- AuAl2, (311) film, about 13 Å thick, with Ga for the outermost Al: r²SCAN computed band gap 0.00 eV
- ordered Sr0.5Ca1.5Ge(1 1 0) slab (space group Pmc21), film 8.5 angstroms in thickness: HSE computed band gap 0.42 eV
- Rh3Zr2Hf(0 1 0) slab (space group Immm), film 8.7 angstroms in thickness: HSE computed band gap 0.00 eV
- PtCaGe(10-10) slab (space group P-62m), film 12.1 angstroms in thickness: HSE computed band gap 0.00 eV
- Ti2Si (space group P63/mmc): DFT-LDA computed band gap 0.00 eV
- In4AuNi2(10-11) slab (space group R-3m), film 3.6 angstroms in thickness: HSE12s computed band gap 0.00 eV
- WIr3, (100) film, about 9 Å thick ({0001} on the underlying hexagonal axes): HISS computed band gap 0.00 eV
- InPdSr(10-10) slab (space group P-62m), film 6.5 angstroms in thickness: HSE computed band gap 0.00 eV